Simulation summary

Nb (Im-3m), B interstitial defect (B_i), ground-state site, B–Nb coordination number 6, boron uptake from B2H6 with H2 evolution by PBEsol on rescaled r2SCAN geometries (remark: the same calculation in r2SCAN missed its lab check on heats of solution) -> E_sol (no ZPE) 0.21 eV, heat of solution with the ZPE correction calculated in r2SCAN -0.11 eV
ordered Hf0.5Zr0.5O2 (Pc), N interstitial defect (N_i), M_tot = 0 μ_B at q = +5, M_tot = 1 μ_B at q = +4, metastable state at q = +5 by DFT-HSE06 (remark: a lower electronic state was found; one charge is never the lowest (negative U); an unsure charge correction; other motions may carry the capture; the carrier changes its orbital on the way; a lower structure may be missing; such barriers missed their lab check, and real ones can be far lower) -> Marcus electron-capture barrier, q = +5 2.25 eV
BPSG with an atomic ratio B:P:Si = 3:2:14 (modeled as Si28B6P4O75), reaction Si-O + HCl → Si-Cl + H-O of one molecule with one Si-O bond, single 1.62 Å bond picked for low TS energy, attacked Si 4-fold coordinated by O, leaving O 2-fold coordinated by Si, bond angle at that O 137° by r2SCAN on r2SCAN+rVV10 geometries (remark: the same calculation in r2SCAN+rVV10 missed its lab check on reaction energies; the glass is a bond-switching model) -> reaction energy relative to the gas-phase molecule and the pristine glass (negative = exothermic) 0.79 eV
dangling bond on Si bonded to two O and one Ge, near the interface between SiO2 and the underlying Ge(001), 1.1 Å into the amorphous SiO2 from interface 2, total charge 0, reaction: Si• + NH3 → Si-NH2 + H by LC-ωPBE (remark: one path at one site in one model; the bonds that change differ from those named; the released atom ends up bonded, not free; an end point may not be fully relaxed; the path dips below its end; the products have a lower arrangement; not checked against measurements) -> FS energy referenced to the separated reactants, neutral dangling bond and gas-phase NH3 0.02 eV
β-Si3N4(0001) with 6.0 NH2 and 6.0 NH per nm², surface N atom (bonded to H and Si, and to Si of the adsorbate; donating an H bond to N; level with the adsorbate-free surface's top heavy atom) beside the adsorbed product of the step N-SiCl3* + N2H4 → N-SiCl2(NHNH2)* + HCl (earlier: SiCl4 binds at N-H and loses Cl as HCl), coverage 0.67 per nm² by r2SCAN on r2SCAN+rVV10 geometries (remark: the product may have lower forms) -> N Bader charge (ground state) -2.04 e, net Bader charge of the core-ionized nitrogen atom, core-hole charge included -1.60 e
C (Fd-3m), Cr on C's site, charge 0, spin 1, about Td symmetry, nucleus: C with 4 C at 1.50 to 1.56 Å, 2.57 Å from the atom with the most spin, mean of 12 alike by PBEsol on HSE06 geometries -> ¹³C Fermi contact term a 15.3 MHz, anisotropic ¹³C HFC A_aniso (A∥ = A_iso + 2A_aniso) 1.60 MHz, ∫(ρ↑ − ρ↓) dV over the atom's Voronoi cell 0.017 electrons
a bilayer of GaSe-type Ga2SeTe (Te-Ga-Ga-Se from the bottom) on GaSe-type Ga2SeTe (Se-Ga-Ga-Te from the bottom) in AbbA AbbA stacking, sites lettered from the bottom, anions in capitals by r2SCAN+rVV10 (remark: not checked against measurements) -> sliding energy measured from the AbbA BccB registry 73.00 meV per unit cell, interlayer separation measured between the facing planes of atoms 4.294 Å
zinc-blende SiC, native Si interstitial (Si_i), 3C polytype, charge 0, C2v symmetry, local vibrational mode: the highest of 4, mainly a stretch of C-Si by RPBE at r2SCAN's lattice (remark: may lie within the host's longitudinal optical band) -> wave number within the harmonic approximation 1006 1/cm
clean NiSi(010) surface (indexed in Pnma with b as the shortest axis), N atom (bonded to 2 C and Sn, and to Ni of the surface; one of 2 alike) of intact adsorbed Sn(NMe2)4, 0.44 nm⁻² coverage by RPBE ΔSCF on r2SCAN+rVV10 geometries (remark: its lab check passed, but had no case like this; the thin slab distorts; the surface is metastable, as it has a lower form; at best metastable, as a reacted form is lower) -> N 1s core-level binding energy relative to E_F (calibrated against one experimental peak) 397.36 eV
CH2CNH on Al/Ru-terminated RuAl(110) by optB88-vdW//rev-vdW-DF2 (remark: the same calculation in rev-vdW-DF2 missed its lab check on binding energies) -> adsorption free energy in the harmonic approximation at 200 °C and 10 Pa -1.08 eV, adsorption free energy in the harmonic approximation at 300 °C and 10 Pa -0.79 eV, adsorption free energy in the harmonic approximation at 400 °C and 10 Pa -0.51 eV
In-Zn-O in the amorphous phase (In:Zn at. ratio 5:1), In atom (bonded to 5 O; to 6 O without the defect; 3.33 Å from the defect) at interstitial H (charge -1; as a hydroxyl; nearest metals In at 2.5 Å, In at 2.5 Å, In at 2.6 Å, In at 2.9 Å and In at 2.9 Å) by HSE06 on r2SCAN geometries (remark: such values missed their lab check, which had only other elements; a learned potential made the glass; the structure isn't a minimum in HSE06; it may ionize in a larger cell; metals trap two of the electrons, and in HSE06 such forms are almost never as stable as charge +1; includes a lasting rearrangement of the glass) -> ¹¹⁵In quadrupolar coupling constant C_Q 189 MHz
zinc-blende BP (F-43m), Ag on B's site by DFT-HSE06 -> d_min(Ag–P), q = +1 2.25 Å, displacement of Ag from the lattice site in charge state +1 0.15 Å, d_min(Ag–P), q = 0 2.24 Å, displacement of Ag from the lattice site in charge state 0 0.11 Å
Si3Ge (P-4m2) with N on 0.694% of the Si sites (2.5×10²⁰ cm⁻³), ordered alloy, periodic array of neutral dopants, site beside 4 Si, at the undoped r2SCAN lattice, site symmetry m, no spin-orbit coupling by TASK on r2SCAN geometries (remark: not checked against measurements) -> atom-projected weight of N at the conduction band edge E_C 0.0 %, E_c(minority spin) − E_c(majority spin) 0.008 eV
clean Mo(110) surface, O atom (bonded to H and P; one of 2 alike) of intact adsorbed BuPO3H2, 0.65 nm⁻² coverage by r2SCAN on r2SCAN+rVV10 geometries -> O Bader charge (ground state) -1.45 e, net Bader charge of the core-ionized oxygen atom, core-hole charge included -0.96 e, change in adsorbate Bader electron population from the ground state to the core-hole state (overestimates electron transfer) 0.65
HCOOH* dissociating to HCOO* + H* on Ru(10-15) at 2.4 Me-amd/nm², 1.69 nm² cell, Me-amd: N,N'-dimethylacetamidinate by harmonic transition-state theory on r2SCAN+rVV10//rev-vdW-DF2 (remark: the same calculation in rev-vdW-DF2 missed its lab check on clean surfaces' barriers) -> log10(k_f/s⁻¹) at 200 °C 12.4, log10(k_f/s⁻¹) at 300 °C 12.6, log10(k_f/s⁻¹) at 400 °C 12.7, log10 k_b (s⁻¹ per site, unit coverages) at 300 °C 0.7
interstitial oxygen near the HfO2/Si(001) heterointerface, 0.6 Å into the Si from interface 2, the lower (001) face of Si against HfO2, bonded to 2 Si at charge 0, bonded to 1 Hf + 1 Si at charge -2 by TASK (remark: one site in one model; includes a wider rearrangement of the stack; its rebonding leaves an atom further out short of a bond; the defect moves or rebonds away from this site; its depth differs with its charge; the same calculation in HSE06 missed its lab check) -> disproportionation energy U_eff for 2 D^q → D^(q+1) + D^(q−1), q = -1 -1.01 eV